Simulation summary

* tetragonal perovskite SZO: LAK calculated E_g^dir 4.509 eV